We ran PBE0-D4//rev-vdW-DF2 on the sublimation 1/2 Ga2(C8H15N2)2(Me)4(s) → GaC10H21N2(g) (C8H15N2 has SMILES CC(C)(C)N=C1CCC[N-]1) (molecular solid, space group: P21/c, formula units per primitive cell: 4, packing: hypothetical, from the Al analog) (remark: the same calculation in rev-vdW-DF2 missed its lab check on differences between like compounds) and found that its static energy of sublimation ΔE_sub, phonons and molecular vibrations excluded is 107.0 kJ mol⁻¹ and its approximate solid-to-gas enthalpy change at 298 K (static energy change − 2RT) is 102.0 kJ mol⁻¹.
When wurtzite Al0.67Sc0.33N with Ge on 18.8% of the cation sites and compensating vacancies on 6.25% of the cation sites (stress-free, one quasi-random Al20Sc16Ge9N48 cell) is calculated with GGA-PBEsol, the piezoelectrically stiffened longitudinal sound velocity along the c axis is 7.59 km/s.